Computed values

Task: estimate the r2SCAN result for an O atom (neighbours Ga at 1.79 Å (which has 4 O), Ga at 1.81 Å (5 O), Zn at 2.03 Å (4 O)) in a-Ga-Zn-O (cation ratio Ga:Zn = 1:1) (pristine structure from quench run 3) (remark: not checked against measurements; a learned potential made the glass).
Answer: initial-state O 1s binding-energy shift (relative to its element's mean in the defect-free film) -0.81 eV

Task: estimate the r2SCAN result for an O atom (bonded to 3 In; to 4 In without the defect; 3.45 Å from the defect) at an O vacancy holding one H (charge +1; as H on metal; the missing O was bonded to 2 In and 1 Zn; nearest metals Zn at 1.9 Å, In at 2.2 Å, In at 2.5 Å, Zn at 3.2 Å and In at 3.2 Å) in a-In-Zn-O (cation ratio In:Zn = 5:1) (remark: not checked against measurements; a learned potential made the glass; without the cell's charged background, about 0.2 eV higher per unit of positive charge; with the core hole its sign may differ).
Answer: initial-state O 1s binding-energy shift (relative to its element's mean in the defect-free film) 0.26 eV and initial-state O 1s binding-energy shift (relative to the same atom without the defect) -0.05 eV

Task: estimate the r2SCAN result for an O atom (bonded to 4 Zn; 3.28 Å from the defect) at interstitial H (charge -1; as a hydroxyl; nearest metals Zn at 2.2 Å, Zn at 2.4 Å, Zn at 2.4 Å, Zn at 2.4 Å and Zn at 2.8 Å) in a-Ga-Zn-O (cation ratio Ga:Zn = 1:5) (remark: not checked against measurements; a learned potential made the glass; it may ionize in a larger cell; metals trap two of the electrons, and in HSE06 such forms are almost never as stable as charge +1; includes a lasting rearrangement of the glass; without the cell's charged background, about 0.2 eV higher per unit of positive charge; with the core hole its sign may differ).
Answer: initial-state O 1s binding-energy shift (relative to its element's mean in the defect-free film) -0.22 eV and initial-state O 1s binding-energy shift (relative to the same atom without the defect) -0.27 eV

Task: estimate the r2SCAN result for an O atom (bonded to 2 In and 2 Zn; 3.90 Å from the defect) at an O vacancy holding one H (charge -1; as H on metal; the missing O was bonded to 3 In; nearest metals In at 1.9 Å, In at 2.0 Å, In at 2.7 Å, Zn at 3.0 Å and Zn at 3.1 Å) in amorphous In-Zn oxide (In:Zn = 2:1) (remark: not checked against measurements; a learned potential made the glass; it may ionize in a larger cell; metals trap two of the electrons, and in HSE06 such forms are almost never as stable as charge +1; without the cell's charged background, about 0.2 eV higher per unit of positive charge; with the core hole its sign may differ).
Answer: initial-state O 1s binding-energy shift (relative to its element's mean in the defect-free film) 0.27 eV and initial-state O 1s binding-energy shift (relative to the same atom without the defect) 0.04 eV

Task: estimate the r2SCAN result for an O atom (bonded to 1 Ga and 2 Zn; 3.93 Å from the defect) at an O vacancy with one H 2.9 Å away (charge -1; as H on metal; the missing O was bonded to 1 Ga and 2 Zn; the metals nearest to the vacant site are Ga at 1.5 Å, Zn at 1.7 Å, Zn at 1.8 Å, Zn at 2.7 Å and Ga at 3.3 Å) in amorphous In-Ga-Zn-O (In:Ga:Zn = 1:3:6) (remark: not checked against measurements; a learned potential made the glass; metals trap two of the electrons, and in HSE06 such forms are almost never as stable as charge +1; without the cell's charged background, about 0.2 eV higher per unit of positive charge; with the core hole its sign may differ).
Answer: initial-state O 1s binding-energy shift (relative to its element's mean in the defect-free film) 0.17 eV and initial-state O 1s binding-energy shift (relative to the same atom without the defect) -0.16 eV

Q: What does r2SCAN give for an O atom (bonded to 2 In and 1 Zn; 3.09 Å from the defect) at interstitial H (charge -1; as H on metal; nearest metals Zn at 1.7 Å, In at 2.0 Å, Zn at 2.7 Å, In at 2.8 Å and Zn at 2.9 Å) in a-In-Zn-O (cation ratio In:Zn = 1:2) (remark: not checked against measurements; a learned potential made the glass; usually not the lowest form at this charge; includes a lasting rearrangement of the glass; without the cell's charged background, about 0.2 eV higher per unit of positive charge; with the core hole its sign may differ)?
A: The initial-state O 1s binding-energy shift (relative to its element's mean in the defect-free film) is -0.24 eV and the initial-state O 1s binding-energy shift (relative to the same atom without the defect) is 0.17 eV.

Task: estimate the r2SCAN result for an O atom (bonded to 2 In and 1 Ga; 3.75 Å from the defect) at an O vacancy (charge +2; the missing O was bonded to 2 In and 2 Ga; nearest metals In at 2.0 Å, Ga at 2.3 Å, Ga at 2.4 Å, In at 2.5 Å and In at 3.5 Å) in amorphous In-Ga oxide (In:Ga = 1:2) (remark: not checked against measurements; a learned potential made the glass; without the cell's charged background, about 0.2 eV higher per unit of positive charge; with the core hole its sign may differ).
Answer: initial-state O 1s binding-energy shift (relative to its element's mean in the defect-free film) -0.42 eV and initial-state O 1s binding-energy shift (relative to the same atom without the defect) 0.00 eV

Q: What does r2SCAN give for an O atom (bonded to 3 Ga; 3.17 Å from the defect) at interstitial H (charge -1; as a hydroxyl; nearest metals Ga at 2.4 Å, In at 2.6 Å, Ga at 2.7 Å, Ga at 2.9 Å and Ga at 2.9 Å) in amorphous In-Ga oxide (In:Ga = 1:5) (remark: not checked against measurements; a learned potential made the glass; metals trap two of the electrons, and in HSE06 such forms are almost never as stable as charge +1; without the cell's charged background, about 0.2 eV higher per unit of positive charge; with the core hole its sign may differ)?
A: The initial-state O 1s binding-energy shift (relative to its element's mean in the defect-free film) is 0.26 eV and the initial-state O 1s binding-energy shift (relative to the same atom without the defect) is -0.15 eV.

Task: estimate the r2SCAN result for an O atom (bonded to 1 In, 2 Ga and 1 Zn; 2.90 Å from the defect) at interstitial H (charge -1; as H on metal; nearest metals Ga at 1.5 Å, Ga at 2.6 Å, Ga at 2.8 Å, Ga at 3.4 Å and Zn at 3.4 Å) in amorphous In-Ga-Zn-O (In:Ga:Zn = 1:2:1) (remark: not checked against measurements; a learned potential made the glass; usually not the lowest form at this charge; includes a lasting rearrangement of the glass; without the cell's charged background, about 0.2 eV higher per unit of positive charge; with the core hole its sign may differ).
Answer: initial-state O 1s binding-energy shift (relative to its element's mean in the defect-free film) 0.37 eV and initial-state O 1s binding-energy shift (relative to the same atom without the defect) 0.01 eV

Q: What does r2SCAN give for an O atom (bonded to 3 Ga; 2.63 Å from the defect) at interstitial H (charge -1; as H on metal; nearest metals Zn at 1.6 Å, Ga at 1.8 Å, Ga at 2.4 Å, Ga at 2.8 Å and Ga at 2.9 Å) in amorphous In-Ga-Zn-O (In:Ga:Zn = 1:4:1) (remark: not checked against measurements; a learned potential made the glass; usually not the lowest form at this charge; includes a lasting rearrangement of the glass; without the cell's charged background, about 0.2 eV higher per unit of positive charge; with the core hole its sign may differ)?
A: The initial-state O 1s binding-energy shift (relative to its element's mean in the defect-free film) is 0.79 eV and the initial-state O 1s binding-energy shift (relative to the same atom without the defect) is -0.14 eV.

Task: estimate the r2SCAN result for an O atom (bonded to 1 In, 1 Ga and 2 Zn; 3.94 Å from the defect) at interstitial H (charge -1; as a hydroxyl; nearest metals Zn at 2.5 Å, In at 2.7 Å, In at 2.8 Å, In at 3.0 Å and Zn at 3.1 Å) in amorphous In-Ga-Zn-O (In:Ga:Zn = 2:1:2) (remark: not checked against measurements; a learned potential made the glass; metals trap two of the electrons, and in HSE06 such forms are almost never as stable as charge +1; includes a lasting rearrangement of the glass; without the cell's charged background, about 0.2 eV higher per unit of positive charge; with the core hole its sign may differ).
Answer: initial-state O 1s binding-energy shift (relative to its element's mean in the defect-free film) 0.08 eV and initial-state O 1s binding-energy shift (relative to the same atom without the defect) -0.21 eV

Task: estimate the r2SCAN result for an O atom (bonded to 1 In and 3 Zn; 3.37 Å from the defect) at interstitial H (charge -1; as a hydroxyl; nearest metals Zn at 2.5 Å, Zn at 2.5 Å, Zn at 2.5 Å, Zn at 2.6 Å and Zn at 3.1 Å) in a-In-Zn-O (cation ratio In:Zn = 1:5) (remark: not checked against measurements; a learned potential made the glass; it may ionize in a larger cell; metals trap two of the electrons, and in HSE06 such forms are almost never as stable as charge +1; without the cell's charged background, about 0.2 eV higher per unit of positive charge; with the core hole its sign may differ).
Answer: initial-state O 1s binding-energy shift (relative to its element's mean in the defect-free film) 0.32 eV and initial-state O 1s binding-energy shift (relative to the same atom without the defect) 0.01 eV

Q: What does r2SCAN give for an O atom (bonded to 1 Ga and 2 Zn; 3.40 Å from the defect) at interstitial H (charge -1; as H on metal; nearest metals Zn at 1.6 Å, Ga at 1.8 Å, Zn at 2.9 Å, Ga at 3.0 Å and Ga at 3.3 Å) in amorphous In-Ga-Zn oxide (In:Ga:Zn = 1:1:2) (remark: not checked against measurements; a learned potential made the glass; usually not the lowest form at this charge; includes a lasting rearrangement of the glass; without the cell's charged background, about 0.2 eV higher per unit of positive charge; with the core hole its sign may differ)?
A: The initial-state O 1s binding-energy shift (relative to its element's mean in the defect-free film) is -0.32 eV and the initial-state O 1s binding-energy shift (relative to the same atom without the defect) is -0.05 eV.

Q: What does r2SCAN give for an O atom (bonded to 2 Ga and 1 Zn; to 2 Ga and 2 Zn without the defect; 2.88 Å from the defect) at an O vacancy holding one H (charge -1; as H on metal; the missing O was bonded to 2 Ga and 1 Zn; nearest metals Ga at 1.4 Å, Zn at 1.8 Å, Ga at 2.2 Å, Ga at 3.1 Å and Ga at 3.2 Å) in a-Ga-Zn-O (cation ratio Ga:Zn = 2:1) (remark: not checked against measurements; a learned potential made the glass; metals trap two of the electrons; without the cell's charged background, about 0.2 eV higher per unit of positive charge; with the core hole its sign may differ)?
A: The initial-state O 1s binding-energy shift (relative to its element's mean in the defect-free film) is -0.47 eV and the initial-state O 1s binding-energy shift (relative to the same atom without the defect) is -0.04 eV.

Q: What does r2SCAN give for an O atom (bonded to 2 Ga; to 3 Ga without the defect; 1.80 Å from the defect) at interstitial H (charge +1; as a hydroxyl; nearest metals Ga at 2.4 Å, Ga at 2.4 Å, Ga at 2.4 Å, Ga at 2.5 Å and Ga at 2.9 Å) in amorphous Ga-Zn oxide (Ga:Zn = 5:1) (remark: not checked against measurements; a learned potential made the glass; without the cell's charged background, about 0.2 eV higher per unit of positive charge; with the core hole its sign may differ)?
A: The initial-state O 1s binding-energy shift (relative to its element's mean in the defect-free film) is 0.08 eV and the initial-state O 1s binding-energy shift (relative to the same atom without the defect) is 0.04 eV.

Q: What does r2SCAN give for an O atom (bonded to 1 Ga and 2 Zn; 2.66 Å from the defect) at an O vacancy holding two H (charge +2; as one H on metal and a hydroxyl; the missing O was bonded to 2 In and 2 Zn; nearest metals In at 1.9 Å, Zn at 2.1 Å, Zn at 2.2 Å, Ga at 3.1 Å and In at 3.2 Å) in amorphous In-Ga-Zn-O (In:Ga:Zn = 1:1:4) (remark: not checked against measurements; a learned potential made the glass; without the cell's charged background, about 0.2 eV higher per unit of positive charge; with the core hole its sign may differ)?
A: The initial-state O 1s binding-energy shift (relative to its element's mean in the defect-free film) is -0.10 eV and the initial-state O 1s binding-energy shift (relative to the same atom without the defect) is 0.13 eV.

Task: estimate the r2SCAN result for an O atom (bonded to 3 In; 2.92 Å from the defect) at interstitial H (charge -1; as H on metal; nearest metals Ga at 1.6 Å, In at 2.3 Å, In at 2.9 Å, In at 3.5 Å and In at 3.6 Å) in a-In-Ga-O (cation ratio In:Ga = 2:1) (remark: not checked against measurements; a learned potential made the glass; usually not the lowest form at this charge; includes a lasting rearrangement of the glass; without the cell's charged background, about 0.2 eV higher per unit of positive charge; with the core hole its sign may differ).
Answer: initial-state O 1s binding-energy shift (relative to its element's mean in the defect-free film) 0.08 eV and initial-state O 1s binding-energy shift (relative to the same atom without the defect) -0.05 eV

Task: estimate the r2SCAN result for an O atom (bonded to 4 In; 3.48 Å from the defect) at an O vacancy with one H 2.6 Å away (charge -1; as H on metal; the missing O was bonded to 2 In and 2 Zn; the metals nearest to the vacant site are In at 1.6 Å, In at 2.0 Å, Zn at 2.2 Å, Zn at 2.3 Å and Ga at 3.4 Å) in low-density non-crystalline InGaZnO<sub>4</sub> (mass density 5.24 g/cm³) (remark: not checked against measurements; a learned potential made the glass; metals trap two of the electrons, and in HSE06 such forms are almost never as stable as charge +1; without the cell's charged background, about 0.2 eV higher per unit of positive charge; with the core hole its sign may differ).
Answer: initial-state O 1s binding-energy shift (relative to its element's mean in the defect-free film) -0.42 eV and initial-state O 1s binding-energy shift (relative to the same atom without the defect) -0.12 eV

Task: estimate the r2SCAN result for an O atom (bonded to 1 In and 3 Zn; 2.91 Å from the defect) at an O vacancy holding one H (charge -1; as H on metal; the missing O was bonded to 1 In and 2 Zn; nearest metals Zn at 1.9 Å, Zn at 2.0 Å, In at 2.4 Å, In at 2.7 Å and Zn at 2.8 Å) in amorphous In-Ga-Zn-O (In:Ga:Zn = 5:1:6) (remark: not checked against measurements; a learned potential made the glass; metals trap two of the electrons, and in HSE06 such forms are almost never as stable as charge +1; without the cell's charged background, about 0.2 eV higher per unit of positive charge; with the core hole its sign may differ).
Answer: initial-state O 1s binding-energy shift (relative to its element's mean in the defect-free film) -0.07 eV and initial-state O 1s binding-energy shift (relative to the same atom without the defect) -0.01 eV

Q: What does r2SCAN give for an O atom (bonded to 3 In; 3.95 Å from the defect) at interstitial H (charge -1; as H on metal; nearest metals Zn at 1.7 Å, In at 1.8 Å, Ga at 2.8 Å, In at 3.3 Å and In at 3.4 Å) in amorphous In-Ga-Zn-O (In:Ga:Zn = 4:1:1) (remark: not checked against measurements; a learned potential made the glass; usually not the lowest form at this charge; without the cell's charged background, about 0.2 eV higher per unit of positive charge; with the core hole its sign may differ)?
A: The initial-state O 1s binding-energy shift (relative to its element's mean in the defect-free film) is -0.05 eV and the initial-state O 1s binding-energy shift (relative to the same atom without the defect) is 0.03 eV.